DFT results

SrRhGe3 (I4mm), at 5 GPa by HSE12 => density of states N(E) averaged over approximately E_F ± 0.2 eV 0.249 states/eV per atom
Be2Cd3STe4 (Imm2), under 6 GPa by r²SCAN => longest Cd bond length in the first coordination shell 2.770 angstrom, ΔV/V_0 -9.489 %
BaSrSe2O6 (R-3), uniaxial strain ∥ [1-100]: +1% by MACE-MPA-0 (machine-learned potential) => atomic volume 18.8 Å^3/atom
Fr2NaGaCl5F (I4mm) by r²SCAN => lattice parameter a 7.448 angstrom, lattice parameter c 9.700 angstrom, D_calc 4.536 g/cm^3, average nearest-neighbor distance 2.527 angstrom, shortest Na–neighbor distance in the first coordination shell 2.373 angstrom, longest Na bond length in the first coordination shell 2.373 angstrom
Bi3AsS3Te3 (Pm), on the lattice of Bi3SbS3Te3 by PET-OMat-S+D3(BJ) (machine-learned potential) (remark: without LO-TO splitting) => highest Γ-point phonon frequency 233 cm⁻¹
Zr2Sn3S7Se3 (P3m1) by PBE0-1/3+SOC => theoretical band gap 2.29 eV
Ca8LiPd3 (P422) by MACE-MPA-0 (machine-learned potential) => compression modulus 28 GPa
CaYPd4Mg2 (P-6m2) by r²SCAN => heat of formation -0.74 eV per atom
TaRu5Si4 (P4/mmm), under 2 GPa by HSE => density of states N(E) averaged over approximately E_F ± 0.2 eV 0.292 states/eV per atom
Ti3InC2 (P6_3/mmc) by HSE => density of states N(E) averaged over approximately E_F ± 0.4 eV 0.221 states/eV per atom
LaPbSOCl (Pm) by SevenNet-0+D3(BJ) (machine-learned potential) => heat of formation -2.02 eV per atom
LiMg2Ir3Ni3Ga3 (Imm2) by GGA-PBEsol => density of states N(E) averaged over approximately E_F ± 0.4 eV 0.338 states/eV per atom, arithmetic mean of the Voigt and Reuss shear moduli 66.49 GPa, E_Hill 176.4 GPa, maximum zone-centre vibrational frequency of the computational cell 471.9 cm⁻¹, mixing enthalpy with respect to F-43m MgIrNiGa and F-43m LiIrNiGa -4.394 meV/atom, Poisson's ratio (Voigt–Reuss–Hill average) 0.327
Nb11Os (Immm), at 6 GPa by MACE-MPA-0 (machine-learned potential) => lowest optical-branch frequency at the BZ center (negative for an imaginary mode) 115.8 cm⁻¹
LaIrH6 (R-3m), -2.4% (11-20) biaxial strain by HSE => theoretical band gap 3.30 eV
calcium nitride (Ca3N2) (P-3m1) by r²SCAN => lowest optical-branch frequency at the BZ center (negative for an imaginary mode) 125.3 cm⁻¹
CaCuO2 (P4/mmm), +0.8% (110) biaxial strain by MS-PBEl => density of states N(E) averaged over approximately E_F ± 0.2 eV 0.174 states/eV per atom, mean carrier speed at the Fermi energy 6.870 10⁵ m/s, strain energy E_s 0.984 meV/atom, average in-plane stress (tensile positive) 1.995 GPa